Simulation summary

Within HSE06 on r2SCAN geometries, an O atom (bonded to 1 In and 2 Ga; 2.36 Å from the defect) at an O vacancy (charge +2; the missing O was bonded to 1 In and 2 Ga; nearest metals Ga at 1.7 Å, In at 2.4 Å, Ga at 2.9 Å, Ga at 3.0 Å and In at 3.4 Å) in amorphous multicomponent oxide with In, Ga and Zn cations in a mole ratio of 3:2:1 (remark: such values missed their lab check; a learned potential made the glass; includes a lasting rearrangement of the glass) is found to have a quadrupole coupling C_Q of ¹⁷O of 5.16 MHz.

An O atom (bonded to 1 In and 2 Ga; 3.34 Å from the defect) (the higher in coupling of 2 such) at an O vacancy (charge 0; the missing O was bonded to 3 In and 1 Ga; nearest metals In at 1.7 Å, Ga at 2.1 Å, In at 2.3 Å, In at 2.4 Å and Ga at 3.0 Å) in amorphous ternary oxide containing indium and gallium in a mole ratio of 1 to 2 was studied in HSE06 on r2SCAN geometries (remark: such values missed their lab check; a learned potential made the glass), where its quadrupole coupling C_Q of ¹⁷O equals -2.61 MHz.

An O atom (bonded to 3 Ga and 1 Zn at 1.83 to 2.13 Å) in amorphous ternary oxide containing gallium and zinc in a mole ratio of 5 to 1 (sample 6, generated by quenching, no defect introduced) was studied in r2SCAN with semicore states (remark: such values missed their lab check; a learned potential made the glass), where its quadrupole coupling C_Q of ¹⁷O equals -2.24 MHz.

Within r²SCAN, an O atom (bonded to 1 In, 1 Ga and 1 Zn; 2.90 Å from the defect) at an O vacancy holding two H (charge 0; as two H on metals; the missing O was bonded to 1 In, 1 Ga and 1 Zn; nearest metals Ga at 1.7 Å, Zn at 2.0 Å, In at 2.6 Å, Zn at 3.0 Å and In at 3.6 Å) in reduced-density amorphous InGaZnO4 (ρ = 5.24 g cm⁻³) (remark: such values missed their lab check; a learned potential made the glass; includes a lasting rearrangement of the glass) is found to have a quadrupole coupling C_Q of ¹⁷O of 5.41 MHz and a field-gradient asymmetry η of 0.27.

Within HSE06 on r2SCAN geometries, an O atom (bonded to 2 In and 1 Ga; 3.44 Å from the defect) at an O vacancy holding one H (charge +1; as H on metal; the missing O was bonded to 4 In; nearest metals In at 2.2 Å, In at 2.2 Å, In at 2.5 Å, In at 2.6 Å and Ga at 3.6 Å) in amorphous In-Ga oxide (In:Ga = 2:1) (remark: such values missed their lab check; a learned potential made the glass) is found to have a quadrupole coupling C_Q of ¹⁷O of 4.49 MHz.

Within r²SCAN, an O atom (bonded to 3 In and 1 Zn; 3.41 Å from the defect) at an O vacancy with one H 2.2 Å away (charge -1; as H on metal; the missing O was bonded to 2 In and 1 Zn; the metals nearest to the vacant site are In at 1.6 Å, In at 1.8 Å, Zn at 2.3 Å, In at 3.2 Å and In at 3.3 Å) in amorphous ternary oxide containing indium and zinc in a mole ratio of 1 to 1 (remark: such values missed their lab check; a learned potential made the glass; the structure isn't a minimum in HSE06; it may ionize in a larger cell; metals trap two of the electrons, and in HSE06 such forms are almost never as stable as charge +1; the sign means little, as η is near 1) is found to have a quadrupole coupling C_Q of ¹⁷O of -1.17 MHz and a field-gradient asymmetry η of 0.96.

Within HSE06 on r2SCAN geometries, an O atom (bonded to 1 In and 2 Ga; 2.96 Å from the defect) at interstitial H (charge -1; as a hydroxyl; nearest metals Ga at 2.5 Å, In at 2.7 Å, In at 2.8 Å, In at 3.2 Å and Ga at 3.2 Å) in amorphous multicomponent oxide with In, Ga and Zn cations in a mole ratio of 1:4:1 (remark: such values missed their lab check; a learned potential made the glass; metals trap two of the electrons, and in HSE06 such forms are almost never as stable as charge +1) is found to have a quadrupole coupling C_Q of ¹⁷O of 5.73 MHz.

An O atom (bonded to 1 In and 2 Zn; 3.55 Å from the defect) at interstitial H (charge -1; as a hydroxyl; nearest metals Zn at 2.4 Å, Zn at 2.7 Å, In at 2.7 Å, In at 2.9 Å and In at 2.9 Å) in amorphous multicomponent oxide with In, Ga and Zn cations in a mole ratio of 3:1:1 was studied in LAK on r2SCAN geometries (remark: such values missed their lab check; a learned potential made the glass; metals trap two of the electrons, and in HSE06 such forms are almost never as stable as charge +1; includes a lasting rearrangement of the glass), where its quadrupole coupling C_Q of ¹⁷O equals 4.16 MHz.